| Crystal | Symmetry | Method | Bulk modulus B0 [GPa] |
|---|---|---|---|
| tetragonal CsKCd2Cl4Br2 | I4/mmm | rev-vdW-DF2 | 32 |